amorphous HfO₂ with 6.7 F/nm², ligand transfer F* + HI → I* + HF, which hands I to a top Hf atom (originally bonded to 5 F and 1 O), 1.19 nm² cell by r2SCAN+rVV10 (remark: one patch of a glass that a learned potential made; the saddle covers only part of the step; the surface is metastable, as it has a lower form) → iodine-hafnium distance in the transition-state geometry, for the bond that forms 3.09 Å, hydrogen-fluorine distance in the transition-state geometry, for the bond that forms 1.38 Å, hydrogen-iodine distance in the transition-state geometry, for the bond that breaks 1.72 Å, r‡(F-Hf), shorter of two cleaved bonds 2.08 Å, r‡(F-Hf), longer of two cleaved bonds 2.74 Å, lower-bound estimate of the imaginary harmonic frequency at the transition state 71 cm⁻¹